{"formula": "SiO2 (amorphous, densified)", "case": "one H2 molecule, at the migration bottleneck of one glass model, inside a ring with 10 Si and 10 O members, centred 1.84 Å from the nearest atom before gas insertion, tightest contact 2.16 Å from guest H to host O", "xc": "rev-vdW-DF2 on r2SCAN+rVV10 geometries", "remark": "not checked against measurements; the glass is a bond-switching model", "activation energy of permeability (peak of the lowest-barrier path across the glass, gas-phase reference) [eV]": 0.78, "bottleneck energy of the easiest diffusion path through the glass, relative to the most stable site [eV]": 0.85}
{"formula": "InGaZnO4 with an amorphous structure", "case": "O atom (bonded to 2 Ga and 1 Zn; 3.54 Å from the defect) at an O vacancy (charge 0; the missing O was bonded to 1 In, 1 Ga and 2 Zn; nearest metals In at 1.7 Å, Zn at 1.9 Å, Zn at 2.1 Å, Ga at 2.6 Å and In at 3.3 Å)", "xc": "r²SCAN", "remark": "such values missed their lab check; a learned potential made the glass", "C_Q(¹⁷O) [MHz]": 3.27, "quadrupolar asymmetry": 0.59}
{"formula": "the first transition state in the aqueous cleavage of the Si-H bond of Si(SiH3)2(OH)-H (a cluster model of silicon) by OH⁻", "case": "3 further explicit waters, etchant at 1 mol/L, associative path; at this point: Si-O forms", "xc": "B3LYP-D4/C-PCM", "Si-H bond distance (bond to the leaving group) [Å]": 1.518, "magnitude of the imaginary vibrational frequency [cm⁻¹]": 118, "silicon–oxygen separation along the forming bond [Å]": 2.356, "angle between the incoming and leaving groups at the reaction center [deg]": 176}
{"formula": "SiH3Cl/fluorinated m-HfO2(-111) (18.3 F nm⁻²)", "case": "0.76 intact molecules per nm²", "xc": "r2SCAN+rVV10", "remark": "the surface is metastable, as it has a lower form", "slab deformation energy [eV]": 0.09, "energy cost of distorting the adsorbate from its free geometry to its adsorbed geometry [eV]": 0.02, "interaction energy (E_int) of the distorted fragments, adsorbate and surface [eV]": -0.55, "nonlocal correlation contribution to the adsorption energy (dispersion) [eV]": -0.26, "zero-point vibrational energy difference upon adsorption [eV]": 0.03, "highest harmonic vibrational frequency of the adsorbate [cm⁻¹]": 2286}
{"formula": "molybdenum nitride (Mo2N)", "sg": "#141", "case": "vacancy-assisted Mn migration, on the Mo sublattice, in a pair with one Mo vacancy", "xc": "r²SCAN", "remark": "this method missed its lab check; the host's order may not be its lowest; the perfect host can distort, which makes this less sure; may not be converged with the cell's size; a lower path may be missing", "diffusion activation energy at constant vacancy concentration [eV]": 2.85}
{"formula": "aqueous conversion of [Ga(CH3N5)(OH)2(H2O)3]⁺ (octahedral, singlet, ligand bound by 1 ring N, protonated at ring N) to [Ga(CH3N5)(OH)2(H2O)2]⁺ (trigonal bipyramidal, singlet, ligand bound by 1 ring N, protonated at ring N)", "case": "balanced by liquid water; ligand, in any protonation state: 5-aminotetrazolate", "xc": "PBE0-D3(BJ)/SMD//B3LYP-D4 with no outer waters", "remark": "not checked against measurements", "ΔG° at 25 °C [kJ/mol]": -16.3}
{"formula": "amorphous Ga2O3", "case": "O atom (bonded to 3 Ga; 2.40 Å from the defect) at interstitial H (charge -1; as H on metal; nearest metals Ga at 1.5 Å, Ga at 2.9 Å, Ga at 2.9 Å, Ga at 3.0 Å and Ga at 3.3 Å)", "xc": "r²SCAN", "remark": "such values missed their lab check; a learned potential made the glass; usually not the lowest form at this charge", "C_Q(¹⁷O) [MHz]": 5.75, "quadrupolar asymmetry": 0.44}
{"formula": "hydroxylated m-ZrO2(-111) surface (4.5 bridging OH/nm²)", "case": "tetrakis(dimethylamido)zirconium adsorbed on a full inhibitor layer of bis(dimethylamino)dimethylsilane (bound by SiMe2(NMe2)2 + H* → SiC4H12N* + C2H7N; 2.3 per nm²), less one molecule per cell,, 10 Pa gas pressure, 1.33 nm² cell", "xc": "transition-state theory on ωB97M-V//r2SCAN+rVV10", "remark": "not checked against measurements; with estimated vibrations", "log10 θ_eq of the intact molecule at 250 °C, neglecting reactions": -0.1}
{"formula": "hydroxylated anatase TiO2(001), with 4.7 terminal OH per nm²", "case": "C atom (in C6H19N2Si, which has no bond to the surface; bonded to 3 H and Si; C-Si 1.85 Å) of reacted SiMe2(NMe2)2 (turned into C6H19N2Si (with H from the slab, with no bond to the surface)), coverage 0.78 per nm²", "xc": "r2SCAN+rVV10", "remark": "the real surface's full reconstruction is left out; other products may be lower", "C–H bond length [Å]": 1.09, "z coordinate relative to the highest non-hydrogen atom of the slab without adsorbate [Å]": 2.8}
{"formula": "chromium atom replacing molybdenum in a free-standing 2H-MoTe2 monolayer", "xc": "HSE06", "remark": "the defect holds the carrier little better than the perfect sheet does; such values missed their lab check", "trap level E_t − E_v (−/2−) [eV]": 1.68, "trap depth E_c − E_t (−/2−) [eV]": -0.11, "defect level ε(-1/-2) with respect to the vacuum level [eV]": -3.54}
{"formula": "substitutional P impurity at a lattice site 4.5 Å beneath the (0001) surface of Ti", "xc": "RPBE on rescaled rev-vdW-DF2 geometries", "remark": "the same calculation in rev-vdW-DF2 missed its lab check on pure metals; magnetic, but relaxed without spin", "ΔE_sub (P from PH3(g) − 3/2 H2(g), Ti to Ti(s)) [eV]": -1.62}
{"formula": "interstitial O in amorphous In-Ga-Zn oxide (In:Ga:Zn = 1:4:1)", "case": "at a site where it rests at charge 0 as a peroxide ion, with O bonded to Ga at 2.03 Å, Ga at 2.10 Å, and O bonded to Zn at 2.03 Å, In at 2.17 Å, In at 2.25 Å, Fermi level at the conduction band minimum, against ½O2", "xc": "HISS", "remark": "a learned potential made the glass; not checked against measurements, and a related check on crystals missed; a single hole may be bound too weakly; one site in one model", "E_f (q = -1) [eV]": -0.77}
{"formula": "bare Cu(111)", "case": "(cyclopentadienyl)tris(dimethylamido)hafnium adsorbed on a full inhibitor layer of methanesulfonic acid (bound by MeSO3H → CH3SO3* + ½ H2; 5.4 per nm²), 1.48 nm² cell, gas at 10 Pa", "xc": "transition-state theory on rev-vdW-DF2//r2SCAN+rVV10", "remark": "not checked against measurements; the reference layer relaxed to a lower form; with estimated vibrations", "log10 θ_eq of the intact molecule at 250 °C, neglecting reactions": -10.0}
{"formula": "Ir_5 cluster on the clean TiC(100) surface", "case": "lowest-energy 3D or upright configuration", "xc": "r2SCAN+rVV10", "closest Ir···Ir contact within the cluster [Å]": 2.54, "d_min to surface C [Å]": 1.92, "total Bader charge of the cluster [e]": -1.03, "Hirshfeld-partitioned net spin moment on the supported cluster [μ_B]": 2.6, "adhesion energy relative to the free cluster frozen in its supported geometry (positive = bound) [eV]": 13.38}
{"formula": "interstitial O in a stack of monoclinic HfO2(010) between W(110) electrodes with 5.6 more O per nm²", "case": "9.7 Å from the electrode's outer plane at interface 1, in the monoclinic HfO2, 9.4×10¹³ per cm²", "xc": "r²SCAN", "remark": "one site in one model", "equilibrium defect charge state at the electrode's Fermi level [e]": -2, "number of electrons transferred from the defect to the electrode (Bader)": -0.82, "Bader effective charge of the O atom (negative = electrons gained) [e]": -1.32, "shortest bond distance from the O atom, to a neighboring Hf [Å]": 2.07}
{"formula": "a-InZnO (In:Zn = 1:1)", "case": "O atom (bonded to 2 In and 2 Zn; 3.06 Å from the defect) at an O vacancy (charge +2; the missing O was bonded to 4 In; nearest metals In at 2.1 Å, In at 2.3 Å, In at 2.3 Å, In at 2.6 Å and Zn at 3.0 Å)", "xc": "r²SCAN", "remark": "not checked against measurements; a learned potential made the glass; without the cell's charged background, about 0.2 eV higher per unit of positive charge; with the core hole its sign may differ", "initial-state ΔBE(O 1s) vs. the O mean in the defect-free film [eV]": 0.21, "O 1s BE shift (initial state only, same atom, defective minus pristine) [eV]": 0.19}